Simulation summary

Si7C (P-43m), +2% strain applied along the [001] axis / Tersoff (force field) / energy relative to the unstrained cell: 2.578 meV/atom / uniaxial stress, positive in tension: 2.471 GPa
w-BN (P63mc), +2.4% biaxial strain in the (0001) plane, other dimensions held / PET-OMAD-S (machine-learned potential) / energy relative to the unstrained cell: 20.62 meV/atom / mean in-plane stress, positive in tension: 22.05 GPa
ZnTe (P63mc), +2% biaxial (0001) strain at constant perpendicular cell length / PET-MAD-S 1.6+D3(BJ) (machine-learned potential) / energy relative to the unstrained cell: 7.876 meV/atom / mean in-plane stress, positive in tension: 2.173 GPa
TiVO3 (R-3), (11-20) in-plane biaxial strain of +2% / PET-OMat-S (machine-learned potential) / energy relative to the unstrained cell: 6.566 meV/atom / mean in-plane stress, positive in tension: 4.747 GPa
ordered W0.5Mo0.5Se2 (P-6m2), (0001) in-plane biaxial strain of +2.25% / optB88-vdW / energy relative to the unstrained cell: 13.29 meV/atom / mean in-plane stress, positive in tension: 4.378 GPa
InGa2P3 (Cmc21), +2% uniaxial strain along [100], other dimensions held / GFN1-xTB (tight binding) / energy relative to the unstrained cell: 3.450 meV/atom / uniaxial stress, positive in tension: 2.329 GPa
Pb2TiSnO6 (P4mm), +2% biaxial strain in the (001) plane / DFT-PBEsol / energy relative to the unstrained cell: 6.531 meV/atom / mean in-plane stress, positive in tension: 4.349 GPa
WGeSiO6 (P2), (001) in-plane biaxial strain of +2% / DFT-PBE / energy relative to the unstrained cell: 4.946 meV/atom / mean in-plane stress, positive in tension: 2.570 GPa
ordered In0.4Ga0.4Al0.2Sb (R3m), (0001) in-plane biaxial strain of +1.5% / DFT-r2SCAN / energy relative to the unstrained cell: 4.561 meV/atom / mean in-plane stress, positive in tension: 1.492 GPa
ScGaMgO4 (R3m), (10-10) in-plane biaxial strain of +4.5% / DFT-PBE / energy relative to the unstrained cell: 31.84 meV/atom / mean in-plane stress, positive in tension: 9.641 GPa
Li2PNbS6 (R3), +2% strain applied along the [1-100] axis / PBE+D3(BJ) / energy relative to the unstrained cell: 1.095 meV/atom / uniaxial stress, positive in tension: 1.011 GPa
RuNiAl2 (P4/mmm), (001) in-plane biaxial strain of +1.5% / PET-OMat-S (machine-learned potential) / energy relative to the unstrained cell: 5.445 meV/atom / mean in-plane stress, positive in tension: 4.500 GPa
BiIn2GaSe6 (R3), +1.8% [11-20]/[0001] shear strain / PET-OMat-S (machine-learned potential) / energy relative to the unstrained cell: 0.380 meV/atom / shear stress: 0.263 GPa
ordered In0.5Al0.5P0.5Sb0.5 (Pmm2), +0.75% strain applied along the [100] axis / optB88-vdW / energy relative to the unstrained cell: 0.386 meV/atom / uniaxial stress, positive in tension: 0.581 GPa
ordered NbAs0.375P0.625 (Cm), (001) in-plane biaxial strain of +2% / DFT-r2SCAN / energy relative to the unstrained cell: 12.13 meV/atom / mean in-plane stress, positive in tension: 5.804 GPa
ordered In0.75Ga0.25P0.5As0.5 (P-4m2), +4.5% [100]/[001] shear strain / rev-vdW-DF2 / energy relative to the unstrained cell: 6.242 meV/atom / shear stress: 1.743 GPa
PdAg3Au2Sn2 (Pm), +1% biaxial (010) strain at constant perpendicular cell length / PET-OMat-S (machine-learned potential) / energy relative to the unstrained cell: 2.154 meV/atom / mean in-plane stress, positive in tension: 1.784 GPa
Pb3Se2Te (P-3m1), +1.5% biaxial (0001) strain at constant perpendicular cell length / GFN1-xTB (tight binding) / energy relative to the unstrained cell: 7.677 meV/atom / mean in-plane stress, positive in tension: 2.941 GPa
Zn2HfSnN4 (Pc), -0.75% strain applied along the [010] axis / PET-MAD-S 1.6 (machine-learned potential) / energy relative to the unstrained cell: 0.416 meV/atom / uniaxial stress, positive in tension: -1.286 GPa
O3-NaCrO2, -3% strain applied along the [1-100] axis / MACE-MPA-0+D3(BJ) (machine-learned potential) (remark: not the ground state) / energy relative to the unstrained cell: 7.207 meV/atom / uniaxial stress, positive in tension: -7.243 GPa
Sc2InAl2N5 (C2/m), +1% biaxial strain in the (010) plane / PET-OMat-S (machine-learned potential) / energy relative to the unstrained cell: 2.797 meV/atom / mean in-plane stress, positive in tension: 4.174 GPa
SrIn2 (P63/mmc), uniaxial [1-100] strain of +2%, laterally clamped / PET-OMAD-S (machine-learned potential) / energy relative to the unstrained cell: 2.539 meV/atom / uniaxial stress, positive in tension: 1.376 GPa
MgZn2O3 (I-4m2), (100) in-plane biaxial strain of -0.5% / DFT-PBE / energy relative to the unstrained cell: 0.401 meV/atom / mean in-plane stress, positive in tension: -1.060 GPa
Er2CuAl3 (R-3m), uniaxial [0001] strain of +1.6%, laterally clamped / SevenNet-0 (machine-learned potential) / energy relative to the unstrained cell: 2.125 meV/atom / uniaxial stress, positive in tension: 2.207 GPa
ordered Cs0.5K0.5Br0.5I0.5 (P4mm), (100) in-plane biaxial strain of +2% / PET-OMAD-S (machine-learned potential) / energy relative to the unstrained cell: 1.256 meV/atom / mean in-plane stress, positive in tension: 0.223 GPa
CsCaI2Br (Pmmm), (001) in-plane biaxial strain of +2% / RPBE / energy relative to the unstrained cell: 3.117 meV/atom / mean in-plane stress, positive in tension: 0.515 GPa
ordered Sn0.5Si0.5O2 (Cmmm), uniaxial [100] strain of +1%, laterally clamped / rigid-ion Morse (force field) / energy relative to the unstrained cell: 1.452 meV/atom / uniaxial stress, positive in tension: 4.564 GPa
In6P5As (C222), +2.4% biaxial (001) strain at constant perpendicular cell length / SevenNet-0 (machine-learned potential) / energy relative to the unstrained cell: 11.10 meV/atom / mean in-plane stress, positive in tension: 2.562 GPa
Sr2SnTiO6 (I4/m), -1% biaxial strain in the (100) plane / rigid-ion Morse (force field) (remark: doubtful) / energy relative to the unstrained cell: 2.654 meV/atom / mean in-plane stress, positive in tension: -3.389 GPa
Ta2O5 (Cm), +1.5% [100]/[010] shear strain / MACE-MPA-0 (machine-learned potential) / energy relative to the unstrained cell: 0.174 meV/atom / shear stress: 0.318 GPa
Ti3Nb2N5 (Immm), (001) in-plane biaxial strain of +2% / PET-MAD-S 1.6 (machine-learned potential) / energy relative to the unstrained cell: 10.87 meV/atom / mean in-plane stress, positive in tension: 8.439 GPa
Bi4AsO4Br (C2/m), -1% strain applied along the [100] axis / SevenNet-0 (machine-learned potential) / energy relative to the unstrained cell: 0.403 meV/atom / uniaxial stress, positive in tension: -0.634 GPa